Simulation summary

| compound | case | method | remark | result |
|---|---|---|---|---|
| tetragonal (P42/nmc) ZrO2 with Ca on 3.12% of the cation sites and Mo on 3.12% of the cation sites | stress-free, one quasi-random Zr30CaMoO64 cell | r2SCAN | not checked against measurements | min(a_pc, b_pc, c_pc) 5.101 angstrom; length of the middle pseudocubic axis 5.109 angstrom; longest pseudocubic axis 5.229 angstrom |
| pristine Ru(0001) | adsorbed product of the step NMe2* → NMe* + CH3* (earlier: NMe2 is adsorbed alone), adsorbate coverage of 0.99 per nm² | r2SCAN on r2SCAN+rVV10 geometries | the product may have lower forms | post-adsorption work function φ 4.29 eV |
| scission of surface-bound Zn(C2H5)2F into surface-bound Zn(C2H5)F and C2H5 on Mo(110) | - | optB88-vdW//rev-vdW-DF2 | the same calculation in rev-vdW-DF2 missed its lab check; a bond is so stretched that an adsorbate may be little more than its pieces; only an estimate, as no saddle converged | activation energy (E_a) relative to the adsorbed reactant state 0.13 eV |
| 4H-silicon carbide | Rh atom occupying a Si lattice site (Rh_Si), at a hexagonal (h) Si lattice site, total spin moment 2 μB in the -1 charge state and 3 μB in the -2 charge state | r2SCAN | such values missed their lab check | emission FWHM at 0 K for hole capture in charge state -2 0.34 eV |
| pristine Al(111) | surface Al atom (bonded to 6 Al, and to N of the adsorbate; 0.3 Å above the adsorbate-free surface's top heavy atom) beside intact adsorbed NH3, adsorbate coverage of 0.91 per nm² | r2SCAN ΔSCF on r2SCAN+rVV10 geometries | its lab check passed, but had no case like this | binding energy of the Al 2p3/2 photoemission line (zero at the Fermi level, calibrated using one measured line) 73.11 eV; Al 2p3/2 chemical shift referenced to the substrate's own Al 2p3/2 line 0.46 eV; initial-state part of BE(Al 2p3/2) − BE(substrate Al 2p3/2) 0.44 eV; core-hole screening contribution to the Al 2p3/2 BE shift relative to the substrate signal 0.02 eV |
| Ir(111) with a quarter monolayer of O adsorbed at fcc hollows in a (2×2) pattern | O atom (bonded to O, and to 2 Ir of the surface) of intact adsorbed O2, adsorbate coverage of 0.98 per nm² | RPBE ΔSCF on r2SCAN+rVV10 geometries | not checked against measurements | O 1s BE shift from O with 2 bonded H neighbors in H2O vapor (WF of the adsorbate-free surface added) -3.06 eV |
| β-Si3N4(0001) with 6.0 F and 6.0 NH per nm² | etch step (*N)2(*NH)SiF + HF(g) → (*N)2SiF2···*NH2 (HF adding across the Si-N back bond (to *NH)), 1.50 nm² cell | rev-vdW-DF2//r2SCAN+rVV10 | r2SCAN+rVV10 missed its lab check on barriers | E(TS) − E(adsorbed reactants) 1.07 eV; transition-state energy relative to the separated reactants 0.88 eV; backward activation energy E_a,b 0.65 eV |
| tetragonal P42/nmc HfO2 with Al and Ta substituting 3.12% and 3.12% of the cations, respectively | stress-free, Hf30AlTaO64 SQS supercell, one configuration | LDA | the same calculation in r2SCAN+rVV10 missed its lab check; the cell is held, and may deform if free; functionals disagree widely | ⟨ε^S⟩, static relative permittivity 59.4; lowest eigenvalue of the clamped static dielectric tensor 18.7; intermediate principal value of the clamped static dielectric tensor 73.8; largest principal low-frequency dielectric constant, clamped (fixed strain) 85.8 |